Compound & Space group & Case & Functional & Remark & Result \\
\hline
GaN & - & Sc–vacancy defect pair (Sc$_{\mathrm{Ga}}$–Va$_{\mathrm{N}}$), net spin 0 μB at charge +3 and 1 μB at charge +2, in a metastable form at charge +2 & HISS + one-dimensional multiphonon theory with HSE06 coupling & the pair isn't bound at some charges; one vibration describes it poorly; other routes probably dominate; the repulsion is overstated; such values missed their lab check badly, and real capture can be far faster & σ$_p$(T = 300 K) for direct multiphonon capture of a hole at a defect of charge +2 1.7e-21 cm² \\
monoclinic HfO2 & P21/c & interstitial B, net spin 0 μB at charge -1 and 1 μB at charge -2 & HSE06 + one-dimensional multiphonon theory & one charge is never the lowest (negative U); such values missed their lab check badly, and real capture can be far faster & σ$_n$(T = 300 K) for direct multiphonon capture of an electron at a defect of charge -1 1.6e-18 cm²; σ$_n$(T = 150 K) for direct multiphonon capture of an electron at a defect of charge -1 4.5e-20 cm²; σ$_n$(T = 450 K) for direct multiphonon capture of an electron at a defect of charge -1 8.1e-18 cm²; electron trapping coefficient at 300 K via direct multiphonon emission, trap charge state -1 prior to capture 1.5e-11 cm³/s; activation energy of the electron capture cross-section near 300 K, charge state -1 0.12 eV \\
diamond cubic Si & Fd-3m & S on Si's site next to interstitial Ni, net spin 0 μB at charge +2 and 1 μB at charge +1 & r²SCAN + one-dimensional multiphonon theory with HSE06 coupling & other routes probably dominate; such values missed their lab check badly, and real capture can be far faster & σ$_p$(T = 300 K) for direct multiphonon capture of a hole at a defect of charge +1 1.2e-16 cm² \\
α-quartz SiO$_2$ & - & interstitial C (C$_{\mathrm{i}}$), net spin 0 μB at charge 0 and 1 μB at charge -1 & HSE06 + one-dimensional multiphonon theory & one vibration describes it poorly; such values missed their lab check badly, and real capture can be far faster & σ$_n$(T = 300 K) for direct multiphonon capture of an electron at a defect of charge 0 1.1e-18 cm²; σ$_n$(T = 150 K) for direct multiphonon capture of an electron at a defect of charge 0 1.3e-18 cm²; σ$_n$(T = 450 K) for direct multiphonon capture of an electron at a defect of charge 0 1.1e-18 cm²; electron trapping coefficient at 300 K via direct multiphonon emission, trap charge state 0 prior to capture 1.8e-11 cm³/s; activation energy of the electron capture cross-section near 300 K, charge state 0 0.00 eV \\
β-Ga2O3 & C2/m & As on O's site, on the O site with 3 Ga neighbours at a mean 1.87 Å, net spin 1 μB at charge +2 and 0 μB at charge +1, in a metastable form at charge +2 & r²SCAN + one-dimensional multiphonon theory with HSE06 coupling & one charge is never the lowest (negative U); the carrier changes its orbital on the way; the host also self-traps holes; from an extrapolated curve; the repulsion is overstated; such values missed their lab check badly, and real capture can be far faster & σ$_p$(T = 300 K) for direct multiphonon capture of a hole at a defect of charge +1 2.8e-20 cm² \\
4H-SiC & No. 186 & C–H defect pair (C$_{\mathrm{Si}}$–H$_{\mathrm{i}}$), on the quasi-cubic site of Si, net spin 1 μB at charge 0 and 0 μB at charge -1 & DD-r²SCAN + one-dimensional multiphonon theory with HSE06 coupling & other routes probably dominate; depends on where the coupling is taken; such values missed their lab check badly, and real capture can be far faster & σ$_p$(T = 300 K) for direct multiphonon capture of a hole at a defect of charge -1 4.3e-23 cm² \\
β-Si$_3$N$_4$ & - & Zr-for-Si substitution (Zr$_{\mathrm{Si}}$), net spin 1 μB at charge -1 and 0 μB at charge -2 & DD-r²SCAN + one-dimensional multiphonon theory with HSE06 coupling & such values missed their lab check badly, and real capture can be far faster & σ$_n$(T = 300 K) for direct multiphonon capture of an electron at a defect of charge -1 1.2e-16 cm² \\
InGaZnO$_4$ & No. 10 & Fe-for-Ga substitution (Fe$_{\mathrm{Ga}}$), with its cations ordered, net spin 4 μB at charge +1 and 5 μB at charge 0 & HSE06 + one-dimensional multiphonon theory & other routes probably dominate; depends on where the coupling is taken; such values missed their lab check badly, and real capture can be far faster & σ$_n$(T = 300 K) for direct multiphonon capture of an electron at a defect of charge +1 1.2e-17 cm²; σ$_n$(T = 150 K) for direct multiphonon capture of an electron at a defect of charge +1 6.7e-18 cm²; σ$_n$(T = 450 K) for direct multiphonon capture of an electron at a defect of charge +1 2.8e-17 cm²; electron trapping coefficient at 300 K via direct multiphonon emission, trap charge state +1 prior to capture 2.9e-10 cm³/s; activation energy of the electron capture cross-section near 300 K, charge state +1 0.05 eV \\
monoclinic ZrO$_2$ & - & vacant O site (Va$_{\mathrm{O}}$), on the O site with 3 Zr neighbours at a mean 2.09 Å, net spin 0 μB at charge +2 and 1 μB at charge +1 & DD-r²SCAN + one-dimensional multiphonon theory with HSE06 coupling & from an extrapolated curve; near or past the s-wave limit, so it only shows fast capture; such values missed their lab check badly, and real capture can be far faster & σ$_n$(T = 300 K) for direct multiphonon capture of an electron at a defect of charge +2 1.1e-15 cm² \\
GaAs & - & Si–vacancy defect pair (Si$_{\mathrm{Ga}}$–Va$_{\mathrm{As}}$), net spin 1 μB at charge +1 and 0 μB at charge 0 & r²SCAN + one-dimensional multiphonon theory with HSE06 coupling & one charge is never the lowest (negative U); from an extrapolated curve; other routes probably dominate; such values missed their lab check badly, and real capture can be far faster & σ$_n$(T = 300 K) for direct multiphonon capture of an electron at a defect of charge +1 1.7e-19 cm² \\